Relaxed structures from a DFT study of the aqueous oxidation of the Ge-Ge bond of GeH(GeH3)2-GeH3 (a cluster model of germanium) by peracetic acid with HF; 3 further explicit waters, its parts already together, one-step oxidation

They can include metastable forms and fragments. Learned potentials proposed many of the starting structures.

The reactants' complex (2 C, 1 F, 4 Ge, 21 H and 6 O atoms, singlet), relaxed in B3LYP-D4 in a continuum of water:
34
pbc="F F F"
Ge 1.457 1.543 2.197
Ge 0.232 1.38 0.097
Ge 1.6 2.231 -1.73
Ge -1.872 2.597 0.244
O -0.182 -2.853 1.797
O 1.084 -2.248 1.521
C 1.417 -2.291 0.213
C 2.772 -1.694 -0.006
O 0.696 -2.752 -0.65
F -3.291 -0.957 0.311
O -1.924 -2.015 -1.332
O -1.491 -0.12 -3.196
O -1.75 -0.889 2.515
H 1.706 3.026 2.546
H 2.824 0.835 2.116
H 0.659 0.913 3.36
H -0.101 -0.095 -0.186
H 0.876 2.069 -3.087
H 2.945 1.479 -1.818
H 1.9 3.731 -1.531
H -2.739 2.355 -1.01
H -1.614 4.114 0.361
H -2.683 2.155 1.481
H -0.742 -2.055 2.081
H 3.294 -1.496 0.937
H 3.358 -2.377 -0.638
H 2.636 -0.748 -0.554
H -1.056 -2.295 -0.969
H -2.678 -1.421 -0.404
H -1.718 -1.339 -2.033
H -1.171 -0.469 -4.043
H -0.812 0.517 -2.921
H -2.344 -0.795 1.736
H -1.29 -0.039 2.594

The products' complex (2 C, 1 F, 4 Ge, 21 H and 6 O atoms, singlet), relaxed in B3LYP-D4 in a continuum of water:
34
pbc="F F F"
Ge -1.621 1.532 -3.171
Ge -0.919 0.871 -0.927
Ge -1.796 2.235 0.9
Ge 1.863 2.537 -1.246
O 0.93 1.011 -0.859
O -0.556 -2.59 1.273
C -1.154 -1.809 2.015
C -2.575 -2.026 2.447
O -0.623 -0.701 2.48
F 3.492 -1.916 1.392
O 1.651 0.132 1.631
O 1.907 -1.197 -2.092
O 1.82 -2.859 -0.003
H -0.845 0.731 -4.236
H -1.365 3.035 -3.393
H -3.129 1.257 -3.336
H -1.123 -0.639 -0.698
H -2.236 3.616 0.372
H -0.705 2.439 1.968
H -3.014 1.542 1.54
H 1.137 3.698 -0.548
H 1.861 2.691 -2.774
H 3.262 2.274 -0.675
H 1.469 0.426 0.704
H -2.687 -1.817 3.521
H -3.211 -1.309 1.902
H -2.9 -3.047 2.215
H 2.762 -2.37 0.764
H 2.373 -0.526 1.571
H 0.311 -0.488 2.114
H 1.289 -1.393 -2.812
H 1.566 -0.36 -1.682
H 0.962 -2.695 0.465
H 1.804 -2.284 -0.822
